First-principles data

3R-MoSSe (R3m), +1.5% biaxial strain in the (0001) plane, other dimensions held / HSE06+D3(BJ) / theoretical lowest direct bandgap 1.856 eV
ZnPb4S4Se (R3m, #160) / SevenNet-l3i5 (machine-learned potential) / ΔEf -0.5 eV/atom
V3MoC4 (Pmm2, #25) / r²SCAN+rVV10 (remark: doubtful: it includes the strain energy of another functional's geometry) / ΔEf 0.1 eV/atom
fcc palladium, (110) in-plane biaxial strain of -1.6% / PBEsol+DMFT / maximum dynamically screened moment of a d shell in the paramagnetic state 0.128 Bohr magnetons / largest instantaneous d-shell moment m_inst 0.733 Bohr magnetons / mass enhancement factor 1.275
Pt3Pd3Nb2 (C222, #21) / PET-MAD-S 1.6 (machine-learned potential) / ΔEf -0.6 eV/atom
GaIn2 (C2/m, #12) / GGA-PBEsol / min. optical phonon freq. at Γ (imag. as negative) 19.59 cm^-1
AlTiSb (P4/nmm, #129) / PET-OMat-S (machine-learned potential) / min. optical phonon freq. at Γ (imag. as negative) 85.16 cm^-1
BaGeO3 (barium germanate) (R-3, #148), (11-20) in-plane biaxial strain of -0.5% / HISS / theoretical lowest direct bandgap 6.285 eV
SnSr2I6 (C2/m, #12), (001) in-plane biaxial strain of +3% / LDA (VWN) / theoretical lowest direct bandgap 2.379 eV
TaNO (C2/m), +1.2% biaxial strain in the (100) plane / r²SCAN / longest N bond length in the first coordination shell 2.241 angstrom / (100) out-of-plane strain -1.233 %
PbSnNb10 (C2/m, #12) / LDA / average DOS within approximately ±0.4 eV of the Fermi level 0.809 states/eV per atom
InNaRb2ICl3 (Pm, #6) / PET-MAD-S 1.6 (machine-learned potential) / incompressibility 14 GPa